Computed values

rev-vdW-DF2//r2SCAN+rVV10 gives the reaction HfCl4 → HfCl4* (between the inhibitors) at a full inhibitor layer of (dimethylamino)dimethyl(octyl)silane (bound by SiMe2(nOct)(NMe2) → SiC12H28N* + ½ H2; 1.9 per nm²) on clean (0001) facet of Ru (in-plane cell area 1.57 nm²) (remark: not checked against measurements; the inhibitors move aside, over an unknown barrier) an E(adsorbed products) − E(separated reactants) of -1.92 eV.
transition-state theory on ωB97M-V//r2SCAN+rVV10 predicts that the reaction C4H9S* → C4H8 + SH* at a full inhibitor layer of butanethiol (bound by BuSH + OH* → C4H9S* + H2O; 5.5 per nm²) on hydroxylated w-ZnO(0001) with 5.6 bridging OH nm⁻² (in-plane cell area 1.44 nm²) (remark: r2SCAN+rVV10 missed its lab check on layers' densities and losses; the polar slab has an unscreened field) has a log10 of net reaction events per site per second at 150 °C, disregarding competing reactions of -20.3, a log10 of net reaction events per site per second at 250 °C, disregarding competing reactions of -13.7, a log10 of net reaction events per site per second at 350 °C, disregarding competing reactions of -9.2 and a log10 of net reaction events per site per second at 450 °C, disregarding competing reactions of -6.0.
rev-vdW-DF2//r2SCAN+rVV10 gives bis(cyclopentadienyl)dimethylhafnium adsorbed on clean (0001) facet of Co (in-plane cell area 0.84 nm²) (remark: this method missed its lab check on desorption) an adsorption energy for molecular (undissociated) adsorption, negative if favourable of -1.01 eV.
transition-state theory on rev-vdW-DF2//r2SCAN+rVV10 predicts that the reaction [C7H5O2]* + Hf(NMe2)4 → NMe2* + [C7H5O2]Hf(NMe2)3* (Hf(NMe2)4 = tetrakis(dimethylamido)hafnium) at a full inhibitor layer of benzoic acid (bound by PhCOOH + OH* → C7H5O2* + H2O; 5.0 per nm²) on a-HfO2 (6.7 OH/nm²) (A = 1.19 nm², P = 10 Pa) (remark: not checked against measurements; from a constrained structure, not a true saddle; one patch of a glass that a learned potential made; with estimated vibrations) has a common logarithm of the forward reaction rate coefficient (per second, from the adsorbed state) at 250 °C of -59.3.